[HSE06 hybrid DFT] orthorhombic ZnAs(100), terminated by As over Zn, from the bulk band edges: IP = 5.19 eV
[r2SCAN meta-GGA] ZnTe (F-43m), Hf migration by the interstitial mechanism, zinc-blende, charge +1, unpaired electrons: 3 (remark: The search reached its limit of time before it had tried every likely hop, so a lower path is likelier than usual; If the spin changes on the way, to 1 unpaired electrons, the barrier in r2SCAN could be as low as 0.99 eV): energy barrier for three-dimensional migration = 1.61 eV
[HSE06 hybrid DFT] SrSiO₃(210) (Pm3̄m), terminated by half a plane of SrO over SiO₂, from the bulk band edges: IP = 5.82 eV
[r2SCAN meta-GGA] CuNi(012) (Pmmn), terminated by CuNi over CuNi: magnetization integrated within the sphere around each topmost Ni atom = 0.72 μB
[r²SCAN with HSE06 band edges] SrCa3O4 (Pm-3m), Fe on Ca's site: no. of unpaired electrons for defect charge +2 = 4, no. of unpaired electrons for defect charge +1 = 5, no. of unpaired electrons for defect charge 0 = 4, no. of unpaired electrons for defect charge -1 = 3
[r²SCAN with HSE06 band edges] rhombohedral Ca3SiO5 (R3m), Al on Si's site, site 3a at 0 0 0.66 (remark: further charges may be stable; The perfect crystal gains by a distortion that a defect or a carrier set off in another calculation, so it is probably unstable at 0 K, and these numbers are for the undistorted form): FWHM at 300 K of the luminescence from electron capture by a centre of charge 0 = 0.70 eV
[r2SCAN meta-GGA] Sn₂CaO₅ (P1̄), Ca–Sn exchange defect, charge: 0: total energy change on exchanging the positions of two nearby atoms = 1.04 eV
[HSE06 hybrid DFT] Al₃InAs₄(110) (P4̄3m), terminated by As over 2 Al, from the bulk band edges: IP = 5.72 eV
[r²SCAN+rVV10] Rb₂TeSe₂(010) (Cmc2₁), terminated by Te over 2 Se: outward relaxation of surface Te atoms relative to the slab center = 0.15 Å
[r²SCAN+rVV10] IrSr₃Ba (P2₁): basal spacing of the crystal = 8.67 Å, shortest interatomic distance between layers = 4.38 Å
[HSE06 hybrid DFT] RuP₃O₉(011̄) (P1̄), terminated by O over P, from the bulk band edges: EA = 6.13 eV
[HSE06 hybrid DFT] K2Co(HPO3)2·2H2O (C2/m), (100) surface, ending in H over K, from the bulk band edges: EA = 0.40 eV
[r2SCAN meta-GGA] ThCoSn (P-62m), (10-10) surface, ending in half a plane of ThCoSn over Sn: γ_surf = 1.32 J/m²
[r2SCAN meta-GGA] CaSr₅O₆ (C2/m), neutral vacant Sr site, Wyckoff position 4g (0, 0.33, 0), Sr-rich limit: defect formation enthalpy ΔH_f = 8.12 eV
[HSE06 hybrid DFT] monoclinic HfO₂ (P2₁/c), Y substituting for Hf adjacent to Y substituting for Hf: defect magnetic moment μ in the q = 0 state = 0 μB, defect magnetic moment μ in the q = -1 state = 1 μB, defect magnetic moment μ in the q = -2 state = 0 μB
[r²SCAN with HSE06 band edges] HgMg₄S₅ (R3m), antisite S on the Hg sublattice, in the growth limit that most favours this defect (remark: further charges may be stable): E_f(q = +3, E_F = E_VBM) = 1.65 eV, E_f(q = +2, E_F = E_VBM) = 0.91 eV, E_f(q = +1, E_F = E_VBM) = 1.04 eV, E_f(q = 0, E_F = E_VBM) = 1.70 eV, E_f(q = -1, E_F = E_VBM) = 3.24 eV, E_f(q = -2, E_F = E_VBM) = 4.73 eV
[r²SCAN+U] SnCr₂TeO₈(100) (Cmmm), terminated by 2 O over Cr₂SnTeO₄: unoccupied surface-state position below the conduction band edge = 0.42 eV, direction-averaged surface stress (tensile positive) = -0.1 N/m
[r²SCAN with HSE06 band edges] ScEr₃K₄O₈ (R3̄m), Zr substituting for Er (remark: further charges may be stable): ZPL position for hole capture by a center of charge 0 = 4.61 eV, E_rel (h⁺ capture at q = 0) = 1.10 eV, average phonon energy for hole capture in charge state 0 = 61 meV, lower-bound Huang-Rhys factor for capture of a hole by the defect with charge 0 = 17.8, classical activation barrier to radiationless hole capture at a centre of charge 0 = 2.82 eV, luminescence peak if a centre of charge 0 captures a hole radiatively = 3.52 eV
[HSE06 hybrid DFT] alpha-quartz SiO₂ (P3₂21), B substituting for Si adjacent to Ga substituting for Si (remark: the host may rearrange around B_Si–Ga_Si(0)): (0/-) charge transition level above the VBM = 1.97 eV, (0/-) charge transition level below the CBM = 5.82 eV
[r2SCAN meta-GGA] ZrCaSiO₅(100) (C2/c), terminated by O over O and CaZrSiO: γ_surf = 0.88 J/m²
[r²SCAN+rVV10 with HSE06 band edges] Sb₃AsSe₆ (P2₁/m), vacant Sb site, Wyckoff site 2e at 0.43, 0.25, 0.86, growth conditions giving the lowest defect formation energy: defect formation energy at mid-gap = -0.12 eV
[r²SCAN+rVV10] FeTaTe3 (P21/m), (20-1) surface, ending in Te over Ta, Te and Fe: electron work function = 4.80 eV
[r2SCAN meta-GGA] AlZn₂AuSr(011) (Imm2), terminated by half a plane of Sr over Zn: electron work function = 2.95 eV
[HSE06 hybrid DFT] C₄H₅LiO₂ (C2/c): theoretical monolayer band gap = 5.24 eV